Simulation summary

At the B2GP-PLYP-D3(BJ)//ωB97X-D3(BJ) level, gaseous BFI (name: fluoroiodoboron) (remark: not checked against measurements) shows a vertical ionization potential of 8.70 eV, a vertical electron affinity of 0.90 eV, an adiabatic electron affinity (AEA) of 1.88 eV and a vertical detachment energy of the anion of 3.05 eV.
At the ωB97M-V//ωB97X-D3(BJ) level, gaseous C5Me5 (name: pentamethylcyclopentadienyl radical) (remark: not checked against measurements) shows a vertical ionization potential of 7.04 eV, a vertical electron affinity of 1.04 eV and a vertical detachment energy of the anion of 1.48 eV.
According to B2GP-PLYP-D3(BJ)//ωB97X-D3(BJ), gaseous Sn(NCO)4 (name: tetrakis(isocyanato)tin) (remark: not checked against measurements) has a vertical ionization potential of 11.72 eV, an adiabatic ionization potential of 10.97 eV, a vertical electron affinity of 0.80 eV, an adiabatic electron affinity (AEA) of 2.57 eV and a vertical detachment energy of the anion of 4.24 eV.
According to B2GP-PLYP-D3(BJ)//ωB97X-D3(BJ), gaseous InCl(NH2) (name: amidochloroindium) (remark: not checked against measurements) has a vertical ionization potential of 8.47 eV, an adiabatic ionization potential of 7.43 eV, a vertical electron affinity of 2.05 eV, an adiabatic electron affinity (AEA) of 2.59 eV and a vertical detachment energy of the anion of 2.99 eV.
According to PBE0-D3(BJ)//ωB97X-D3(BJ), gaseous nBu (name: butyl radical) (remark: not checked against measurements) has a vertical ionization potential of 8.34 eV and an AIE (cation rearranges) of 7.04 eV.
According to ωB97M-V//ωB97X-D3(BJ), gaseous Mo(C6H6)(CO)2 (name: (benzene)dicarbonylmolybdenum) (remark: not checked against measurements) has a vertical ionization potential of 6.92 eV, an adiabatic ionization potential of 6.62 eV, a vertical electron affinity of 0.82 eV, an adiabatic electron affinity (AEA) of 1.04 eV and a vertical detachment energy of the anion of 1.27 eV.
According to r²SCAN-D4//ωB97X-D3(BJ), gaseous InMe3(NMe3) (name: trimethyl(trimethylamine)indium) (remark: not checked against measurements) has a vertical ionization potential of 7.97 eV and an adiabatic ionization potential of 7.11 eV.
According to B2GP-PLYP-D3(BJ)//ωB97X-D3(BJ), gaseous HfCl (name: hafnium monochloride) (remark: not checked against measurements; includes a large, rough spin-orbit shift; spin-contaminated) has a vertical ionization potential of 7.09 eV, an adiabatic ionization potential of 6.97 eV, an adiabatic electron affinity (AEA) of 0.36 eV and a vertical detachment energy of the anion of 0.48 eV.
At the CCSD(T)//ωB97X-D3(BJ) level, gaseous MeSO3H (name: methanesulfonic acid) shows a vertical ionization potential of 11.87 eV and an adiabatic ionization potential of 10.98 eV.
According to ωB97M-V//ωB97X-D3(BJ), gaseous RhO2 (name: rhodium dioxide) (remark: not checked against measurements; the double hybrid and the other functionals disagree; spin-contaminated) has a vertical ionization potential of 9.97 eV and an adiabatic ionization potential of 9.96 eV.
According to PBE0-D3(BJ)//ωB97X-D3(BJ), gaseous Me2NNH2 (name: 1,1-dimethylhydrazine) has a vertical ionization potential of 8.64 eV and an adiabatic ionization potential of 7.02 eV.
According to r²SCAN-D4//ωB97X-D3(BJ), gaseous ZrCl4(AsH3) (name: (arsine)tetrachlorozirconium) (remark: not checked against measurements) has a vertical ionization potential of 9.89 eV, an adiabatic ionization potential of 9.36 eV, a vertical electron affinity of 0.97 eV, an adiabatic electron affinity (AEA) of 1.46 eV and a vertical detachment energy of the anion of 1.82 eV.
According to ωB97M-V//ωB97X-D3(BJ), gaseous SbO(OH)2 (name: dihydroxooxoantimony) (remark: not checked against measurements) has a vertical ionization potential of 10.55 eV, an AIE (cation rearranges) of 9.19 eV, a vertical electron affinity of 2.89 eV, an adiabatic electron affinity (AEA) of 3.33 eV and a vertical detachment energy of the anion of 3.66 eV.
According to r²SCAN-D4//ωB97X-D3(BJ), gaseous Ge(OH)(OiPr) (name: hydroxo(isopropoxo)germanium) (remark: not checked against measurements) has a vertical ionization potential of 9.42 eV, an adiabatic ionization potential of 8.84 eV, an adiabatic electron affinity (AEA) of 0.30 eV and a vertical detachment energy of the anion of 0.46 eV.
According to PBE0-D3(BJ)//ωB97X-D3(BJ), gaseous Ru(CO)4(PF3) (name: tetracarbonyl(trifluorophosphine)ruthenium) (remark: not checked against measurements) has a vertical ionization potential of 8.54 eV, an adiabatic ionization potential of 7.59 eV, an adiabatic electron affinity (AEA) of 0.93 eV and a vertical detachment energy of the anion of 2.33 eV.
According to ωB97M-V//ωB97X-D3(BJ), gaseous Ga(C5Me5)Me (name: methyl(pentamethylcyclopentadienyl)gallium) (remark: not checked against measurements) has a vertical ionization potential of 5.93 eV, an adiabatic ionization potential of 4.83 eV, a vertical electron affinity of 0.57 eV, an adiabatic electron affinity EA_ad (anion undergoes rearrangement) of 1.47 eV and a VDE of the rearranged anion of 2.27 eV.
According to B2GP-PLYP-D3(BJ)//ωB97X-D3(BJ), gaseous RhCp(N2) (name: (cyclopentadienyl)(dinitrogen)rhodium) (remark: not checked against measurements; a ground state's spin is unsure; spin-contaminated) has a vertical ionization potential of 6.70 eV.
At the r²SCAN-D4//ωB97X-D3(BJ) level, gaseous GaH2Ph (name: dihydrido(phenyl)gallium) (remark: not checked against measurements) shows a vertical ionization potential of 9.15 eV, an adiabatic ionization potential of 8.68 eV, a vertical electron affinity of 0.49 eV, an adiabatic electron affinity (AEA) of 0.58 eV and a vertical detachment energy of the anion of 1.13 eV.
According to r²SCAN-D4//ωB97X-D3(BJ), gaseous IrF2Cl (name: chlorodifluoroiridium) (remark: not checked against measurements) has a vertical ionization potential of 10.14 eV and a vertical electron affinity of 2.50 eV.
At the r²SCAN-D4//ωB97X-D3(BJ) level, gaseous SrCl (name: strontium monochloride) (remark: not checked against measurements) shows a vertical ionization potential of 5.54 eV, an adiabatic ionization potential of 5.49 eV, a vertical electron affinity of 0.94 eV, an adiabatic electron affinity (AEA) of 0.99 eV and a vertical detachment energy of the anion of 1.01 eV.
At the r²SCAN-D4//ωB97X-D3(BJ) level, gaseous Ti(MeCp)F3 (name: trifluoro(methylcyclopentadienyl)titanium) (remark: not checked against measurements) shows a vertical ionization potential of 9.34 eV, an adiabatic ionization potential of 8.81 eV, a vertical electron affinity of 0.27 eV, an adiabatic electron affinity (AEA) of 0.81 eV and a vertical detachment energy of the anion of 1.32 eV.
At the B2GP-PLYP-D3(BJ)//ωB97X-D3(BJ) level, gaseous SnH3(OSiMe3) (name: trihydrido(trimethylsiloxo)tin) (remark: not checked against measurements) shows a vertical ionization potential of 9.89 eV, an adiabatic ionization potential of 8.83 eV, an adiabatic electron affinity (AEA) of 0.07 eV and a vertical detachment energy of the anion of 1.88 eV.
According to CCSD(T)//ωB97X-D3(BJ), gaseous OsBr4 (name: osmium tetrabromide) (remark: not checked against measurements; a ground state's spin is unsure) has a vertical ionization potential of 8.69 eV, an adiabatic ionization potential of 8.72 eV, a vertical electron affinity of 2.53 eV and an adiabatic electron affinity (AEA) of 3.69 eV.
According to PBE0-D3(BJ)//ωB97X-D3(BJ), gaseous SiHF2Cl (name: chlorodifluorosilane) has a vertical ionization potential of 12.59 eV and an adiabatic ionization potential of 12.12 eV.
According to r²SCAN-D4//ωB97X-D3(BJ), gaseous CdF2 (name: cadmium difluoride) (remark: this method's mean absolute error is over its lab check's limit) has a vertical ionization potential of 12.20 eV.
At the r²SCAN-D4//ωB97X-D3(BJ) level, gaseous NbCl5(PH3) (name: pentachloro(phosphine)niobium) (remark: not checked against measurements) shows a vertical ionization potential of 9.92 eV, a vertical electron affinity of 2.34 eV, an adiabatic electron affinity (AEA) of 2.79 eV and a vertical detachment energy of the anion of 2.95 eV.
According to PBE0-D3(BJ)//ωB97X-D3(BJ), gaseous Ge(OH)(OtBu) (name: (tert-butoxo)(hydroxo)germanium) (remark: not checked against measurements) has a vertical ionization potential of 9.16 eV, an adiabatic ionization potential of 8.82 eV, an adiabatic electron affinity (AEA) of 0.23 eV and a vertical detachment energy of the anion of 0.64 eV.
At the r²SCAN-D4//ωB97X-D3(BJ) level, gaseous As(OEt)2 (name: diethoxoarsenic) (remark: not checked against measurements) shows a vertical ionization potential of 7.62 eV, an adiabatic ionization potential of 6.72 eV, a vertical electron affinity of 0.56 eV, an adiabatic electron affinity (AEA) of 0.90 eV and a vertical detachment energy of the anion of 1.13 eV.
At the ωB97M-V//ωB97X-D3(BJ) level, gaseous SeO2F (name: fluorodioxoselenium) (remark: not checked against measurements; spin-contaminated) shows a vertical ionization potential of 11.95 eV.
According to ωB97M-V//ωB97X-D3(BJ), gaseous Zn(OtBu)2 (name: bis(tert-butoxo)zinc) (remark: not checked against measurements) has a vertical ionization potential of 9.34 eV, an adiabatic ionization potential of 8.92 eV, an adiabatic electron affinity (AEA) of 0.44 eV and a vertical detachment energy of the anion of 1.72 eV.
According to B2GP-PLYP-D3(BJ)//ωB97X-D3(BJ), gaseous WO(NH2) (name: amidooxotungsten) (remark: not checked against measurements) has a vertical ionization potential of 8.13 eV and a vertical electron affinity of 1.16 eV.
At the ωB97M-V//ωB97X-D3(BJ) level, gaseous ReOCl2 (name: dichlorooxorhenium) (remark: not checked against measurements) shows a vertical ionization potential of 9.24 eV, a vertical electron affinity of 1.81 eV, an adiabatic electron affinity (AEA) of 1.97 eV and a vertical detachment energy of the anion of 2.08 eV.